{"compound": "tetragonal Mg₂AgAuSb₂", "space_group": "P4̄m2, tetragonal", "method": "DFT-PBEsol", "density of states within about 0.4 eV of the Fermi energy [states/eV per atom]": 0.155, "Voigt–Reuss–Hill shear modulus [GPa]": 23.85, "Hill-averaged Young's modulus [GPa]": 64.52, "highest zone-center phonon frequency of the computed cell [cm^-1]": 219.7, "mixing enthalpy with respect to F4̄3m MgAgSb and F4̄3m MgAuSb [meV per atom]": 1.510, "Poisson's ratio (Hill)": 0.352}